{"compound": "orthorhombic Mo3NbTaTi", "space_group": "Cmm2", "method": "r2SCAN", "cell volume per atom [A^3/atom]": 16.4}